DFT results

According to PBEsol, Ga4Al2P5Sb in Cm (+1.6% biaxial strain in the (010) plane) has a hole effective mass (harmonic mean over directions) of 0.187 m0, an E(ε) − E(0) of 5.378 meV/atom and a mean in-plane stress (negative in compression) of 2.570 GPa.
At the LDA level, Cs2CuAlCl6 in Fm-3m shows a calculated bandgap of 0.55 eV.